Computed values

At the PET-OMAD-S (machine-learned potential) level, ordered Cd0.5Zn0.5Se0.5Te0.5 (#160) shows a formation energy from the elements of -0.5 eV atom⁻¹. According to PBE+D3(BJ), TaMo3S8 (#187) has a formation energy from the elements of -1.0 eV atom⁻¹. At the MACE-MPA-0 (machine-learned potential) level, ordered Rb0.5K0.5SbO3 (#123) shows a formation energy from the elements of -1.6 eV atom⁻¹. At the r2SCAN+rVV10 level, BiSb3Se6 (#160) (remark: doubtful: it includes the strain energy of another functional's geometry) shows a formation energy from the elements of -0.3 eV atom⁻¹. At the PBE+D3 level, Te2Se7 (#1) (remark: doubtful: it includes the strain energy of another functional's geometry) shows a formation energy from the elements of -0.1 eV atom⁻¹. According to r2SCAN+rVV10, Zr2Si3Ge5 (R3m) (remark: doubtful: it includes the strain energy of another functional's geometry) has a formation energy from the elements of 0.1 eV atom⁻¹. According to DFT-PBEsol, defect chalcopyrite mercury gallium selenide has a formation energy from the elements of -0.5 eV atom⁻¹. According to DFT-r2SCAN, AuGa (#65) has a formation energy from the elements of -0.1 eV atom⁻¹. At the rev-vdW-DF2 level, NbWSe2Te2 (#187) shows a formation energy from the elements of -0.5 eV atom⁻¹. According to PBE+D3(BJ), ordered Ge0.5Si0.5AsCl (#5) has a formation energy from the elements of -0.1 eV atom⁻¹. According to DFT-PBE, ordered Ga0.5Al0.5N (#8) (ordered Cm structure with 50% unlike-atom pairs) has a formation energy from the elements of -0.9 eV atom⁻¹. At the PBE+U level, EuSr2I6 (#15) shows a formation energy from the elements of -1.9 eV atom⁻¹. According to RPBE, alpha-NiS (P63/mmc) (started as P-3m1) (remark: doubtful: it includes the strain energy of another functional's geometry) has a formation energy from the elements of -0.2 eV atom⁻¹. Experimentally, NiS (P63/mmc) has a formation enthalpy of -92.8 kJ/mol (NiAs type, 298 K). According to DFT (LDA), alpha-SnSe (Pnma) has a formation energy from the elements of -0.5 eV atom⁻¹. Experiment gives it a formation enthalpy of -88.7 kJ/mol (298.15 K). According to DFT (LDA), NbSnS4 (#187) has a formation energy from the elements of -0.8 eV atom⁻¹. At the SevenNet-l3i5 (machine-learned potential) level, ordered CdS0.5Se0.5 (#166) shows a formation energy from the elements of -0.5 eV atom⁻¹. At the DFT-r2SCAN level, ZrSi5C2Ge4 (#8) shows a formation energy from the elements of 0.1 eV atom⁻¹. According to DFT-r2SCAN, LiAgCl2 (#166) has a formation energy from the elements of -1.3 eV atom⁻¹. At the DFT-r2SCAN level, ordered Hf0.25Ti0.75O2 (#111) shows a formation energy from the elements of -3.3 eV atom⁻¹. At the SevenNet-l3i5 (machine-learned potential) level, LaLuY2O6 (#156) shows a formation energy from the elements of -3.5 eV atom⁻¹. At the DFT (LDA) level, TiPN3 (Amm2) shows a formation energy from the elements of -1.3 eV atom⁻¹. According to DFT-PBEsol, Sn5ZnO6 (#8) has a formation energy from the elements of -1.3 eV atom⁻¹. According to PBE+D3(BJ), orthorhombic ZnGeN2 (Pna21) (remark: doubtful: it includes the strain energy of another functional's geometry) has a formation energy from the elements of -0.2 eV atom⁻¹. According to DFT-r2SCAN, In2AlBSb4 (#8) has a formation energy from the elements of 0.1 eV atom⁻¹.